crystal	space group	case	functional	vacuum work function [eV]	experimental value
face-centered cubic titanium	-	(001) face, film thickness 8.1 Å	r²SCAN	4.12	Ti (P63/mmc): work function 4.3 eV (typical literature value)
tetragonal GaBi (gallium bismuthide)	P4/nmm, #129	(100) face, film thickness 7.0 Å	MS2	4.33	-